DFT results

crystal, symmetry, method, result
monoclinic Sr3Ga4Si2, C2/m, r2SCAN meta-GGA, unscreened plasma energy of free electrons 2.99 eV; least unscreened plasma energy over polarisations 2.58 eV; lowest plasmon 12.48 eV; sunlight absorbed by an opaque piece 58 %; daylight through a 10 nm film 24 %; width of hyperbolic range 0.00 eV
Mg2GeTe4, Pnma, r²SCAN+rVV10, electron mass (along c) 0.33 m_e; electron mass (along b) 0.34 m_e; electron mass (along a) 0.44 m_e
cubic BaSrCrSnO6, F-43m, r²SCAN+U, electron density of states mass 2.2 m_e; effective density of conduction states at 300 K 8e+19 per cm³; distance to the next conduction band of its spin 2.27 eV; distance to the conduction bottom of the other spin 1.74 eV; hole mass 2.8 m_e; hole density of states mass 3.8 m_e
Fe2CoAl8, C2/m, r2SCAN meta-GGA, elastic constant (C46) -13.4 GPa